Calculated properties

## H loss from cyclo[CH(O)CH2CH2CHCHCH]* to the surface, giving cyclo[CH(O)CH2CHCHCHCH]* + H*, on Mo(110)
optB88-vdW//rev-vdW-DF2 results
remark: the same calculation in rev-vdW-DF2 missed its lab check
activation barrier from the adsorbed reactant: 0.26 eV

## the reaction CH2C(C)O* → CH2CO* + C* on Ru(10-15)
RPBE//rev-vdW-DF2 results
activation barrier from the adsorbed reactant: 1.39 eV